First-principles data

rhombohedral Na2TaNbO6 in R-3, neutral antisite sodium on the tantalum sublattice, supercell size: 40 atoms
functional: DFT (PBEsol)
cell spin magnetic moment: 4 μ_B
largest local magnetic moment (spin contribution): 0.360 μ_B